First-principles data

Pb4SSe2Te in R3m, rhombohedral, (11-20) biaxial strain, ε = +3% by r2SCAN (remark: without LO-TO splitting) → highest optical phonon frequency at Γ 199 cm^-1
CsBrF2 in R-3m, rhombohedral by vdW-DF-cx (remark: without LO-TO splitting) → highest optical phonon frequency at Γ 433 cm^-1
Hf4RhIn in P4/mmm, tetragonal by r2SCAN (remark: without LO-TO splitting) → highest optical phonon frequency at Γ 171 cm^-1
LuRhH6 in R-3m, on the lattice of LaRhH6 by HSE06 (remark: without LO-TO splitting) → highest optical phonon frequency at Γ 2018 cm^-1